Calculated properties

Within r2SCAN+rVV10, HgCd<sub>3</sub>Te<sub>4</sub> (P-4m2, tetragonal) is found to have an electrons per atom (filled shells, Te 5p) of 5.0 and a band centre from the valence band top (filled shells, Te 5p) of -2.11 eV.
Within r2SCAN, Fe<sub>3</sub>Co<sub>3</sub>Si<sub>2</sub> (R3m, rhombohedral) is found to have an electrons per atom (filled shells, Fe 3d) of 6.8, a band centre from the Fermi level (filled shells, Fe 3d) of -3.04 eV, an electrons per atom (filled shells, Co 3d) of 7.9, a band centre from the Fermi level (filled shells, Co 3d) of -2.57 eV, an electrons per atom (filled shells, Si 3p) of 3.2 and a band centre from the Fermi level (filled shells, Si 3p) of -4.96 eV.
Within r2SCAN, La<sub>2</sub>ScPd<sub>4</sub>Si<sub>3</sub> (P-4m2, tetragonal) is found to have an electrons per atom (filled shells, La 5d) of 2.2, a band centre from the Fermi level (filled shells, La 5d) of -2.40 eV, an electrons per atom (filled shells, La 4f) of 0.2, a band centre from the Fermi level (filled shells, La 4f) of -2.07 eV, an electrons per atom (filled shells, Sc 3d) of 1.8 and a band centre from the Fermi level (filled shells, Sc 3d) of -2.33 eV.
Within r2SCAN, La<sub>4</sub>Ni<sub>3</sub>Ir (Pmm2, orthorhombic) is found to have an electrons per atom (filled shells, La 5d) of 2.3, a band centre from the Fermi level (filled shells, La 5d) of -2.17 eV, an electrons per atom (filled shells, La 4f) of 0.2, a band centre from the Fermi level (filled shells, La 4f) of -1.69 eV, an electrons per atom (filled shells, Ni 3d) of 8.9 and a band centre from the Fermi level (filled shells, Ni 3d) of -1.74 eV.
Within r2SCAN, BaNi<sub>2</sub>SbAs (P4/nmm, tetragonal) is found to have an electrons per atom (filled shells, Sb 5p) of 4.1, a band centre from the Fermi level (filled shells, Sb 5p) of -3.11 eV, an electrons per atom (filled shells, As 4s) of 1.8, a band centre from the Fermi level (filled shells, As 4s) of -11.13 eV, an electrons per atom (filled shells, As 4p) of 3.9 and a band centre from the Fermi level (filled shells, As 4p) of -3.40 eV.
Sr<sub>2</sub>NpZrS<sub>6</sub> (P2<sub>1</sub>/c, monoclinic) was studied in r2SCAN+rVV10, where its electrons per atom (filled shells, Np 6d) equals 2.4, its electrons per atom (filled shells, Np 5f) equals 3.9, its band centre from the valence band top (filled shells, Np 5f) equals -0.70 eV, its electrons per atom (filled shells, Zr 4d) equals 2.6, its electrons per atom (filled shells, S 3p) equals 4.8 and its band centre from the valence band top (filled shells, S 3p) equals -2.07 eV.
Within r2SCAN, La<sub>5</sub>Ag<sub>4</sub>Au (P4/mmm, tetragonal) is found to have an electrons per atom (filled shells, La 5d) of 2.2, a band centre from the Fermi level (filled shells, La 5d) of -1.85 eV, an electrons per atom (filled shells, La 4f) of 0.2, a band centre from the Fermi level (filled shells, La 4f) of -1.62 eV, an electrons per atom (filled shells, Ag 4d) of 9.7 and a band centre from the Fermi level (filled shells, Ag 4d) of -5.04 eV.
Within r2SCAN, TiMo (Imma, orthorhombic) is found to have an electrons per atom (filled shells, Ti 3d) of 2.8, a band centre from the Fermi level (filled shells, Ti 3d) of -1.41 eV, an electrons per atom (filled shells, Mo 4d) of 5.4 and a band centre from the Fermi level (filled shells, Mo 4d) of -1.94 eV.
LaB<sub>12</sub>H<sub>12</sub> (P31c, trigonal) was studied in r2SCAN, where its electrons per atom (filled shells, H 1s) equals 0.9 and its band centre from the valence band top (filled shells, H 1s) equals -7.93 eV.
Within r2SCAN, LaMg2InSn (Cmcm) is found to have an electrons per atom (filled shells, La 5d) of 2.6, a band centre from the Fermi level (filled shells, La 5d) of -1.69 eV, an electrons per atom (filled shells, La 4f) of 0.1, a band centre from the Fermi level (filled shells, La 4f) of -1.37 eV, an electrons per atom (filled shells, In 5s) of 1.4 and a band centre from the Fermi level (filled shells, In 5s) of -5.13 eV.
CuHgPO4 (C2/m) was studied in r2SCAN, where its electrons per atom (filled shells, O 2p) equals 5.1 and its band centre from the valence band top (filled shells, O 2p) equals -3.44 eV.
C6H8N12Zn (P-1) was studied in r2SCAN+rVV10, where its electrons per atom (filled shells, Zn 3d) equals 9.9, its band centre from the valence band top (filled shells, Zn 3d) equals -5.32 eV, its electrons per atom (filled shells, C 2p) equals 2.6, its band centre from the valence band top (filled shells, C 2p) equals -6.48 eV, its electrons per atom (filled shells, N 2p) equals 3.3 and its band centre from the valence band top (filled shells, N 2p) equals -4.95 eV.
Cs3Cm(PO4)2 (P-3m1) was studied in r2SCAN, where its electrons per atom (filled shells, P 3p) equals 1.1, its band centre from the valence band top (filled shells, P 3p) equals -5.08 eV, its electrons per atom (filled shells, O 2p) equals 5.0 and its band centre from the valence band top (filled shells, O 2p) equals -2.76 eV.
Within r2SCAN, FrGa(SeO<sub>4</sub>)<sub>2</sub> (C2/m, monoclinic) is found to have an electrons per atom (filled shells, O 2p) of 4.9 and a band centre from the valence band top (filled shells, O 2p) of -2.20 eV.
Within r2SCAN, Zr<sub>2</sub>Nb<sub>2</sub>Ru (I4/mmm, tetragonal) is found to have an electrons per atom (filled shells, Zr 4d) of 3.0, a band centre from the Fermi level (filled shells, Zr 4d) of -1.99 eV, an electrons per atom (filled shells, Nb 4d) of 4.3, a band centre from the Fermi level (filled shells, Nb 4d) of -1.53 eV, an electrons per atom (filled shells, Ru 4d) of 7.4 and a band centre from the Fermi level (filled shells, Ru 4d) of -2.42 eV.
Within r2SCAN, Fe<sub>2</sub>Ni<sub>5</sub>Si (Pbam, orthorhombic) is found to have an electrons per atom (filled shells, Fe 3d) of 6.6, a band centre from the Fermi level (filled shells, Fe 3d) of -3.75 eV, an electrons per atom (filled shells, Ni 3d) of 8.8, a band centre from the Fermi level (filled shells, Ni 3d) of -2.63 eV, an electrons per atom (filled shells, Si 3p) of 3.3 and a band centre from the Fermi level (filled shells, Si 3p) of -5.12 eV.